First-principles data

monoclinic Pd3CoAg3O8 (No. 12) | r²SCAN+U | DOS at the Fermi level: 0.21 per eV per atom
monoclinic AmCs2O2Cl4 (No. 12) | r²SCAN+rVV10 | effective density of states at the valence band edge at 300 K: 6.2e+19 cm⁻³ | ΔE to next VB (same spin): 0.04 eV | ΔE to VB top of opposite spin: 0.30 eV
cubic MgPbCs2I6 (No. 225) | r²SCAN+rVV10 | m_e*: 0.28 m0
Pd9AgSb2 (P4/mmm) | r2SCAN | R(450 nm): 62 % | R(550 nm): 65 % | R(633 nm): 65 % | R(650 nm): 65 %